## monoclinic HfO2 with a fluorinated (001) face carrying bridging fluorine at an areal density of 7.6 nm⁻², F atom (bonded to Hf of the surface) of reacted hexafluorobutadiene (split into C4F5 (on Hf and O) and F (on Hf)), adsorbate coverage of 0.95 per nm²
r2SCAN ΔSCF on r2SCAN+rVV10 geometries results
remark: its lab check passed, but had no case like this; one of several forms of this termination; the surface is metastable, as it has a lower form; other products may be lower
BE(F 1s) relative to E_vac of the surface prior to adsorption (single-line experimental calibration): 689.78 eV